Calculated properties

According to r2SCAN meta-GGA, polar orthorhombic (Pca21) Hf₀.₅Zr₀.₅O₂ with Ce on 3.12% of the cation sites (fully relaxed, single Zr₁₆Hf₁₅CeO₆₄ SQS) (remark: not checked against measurements) has a Hill bulk modulus of 212 GPa and a Hill shear modulus of 109 GPa.

According to ωB97M-V//ωB97X-D3(BJ), gaseous YF3 (name: yttrium trifluoride) has an adiabatic ionization energy of 12.32 eV.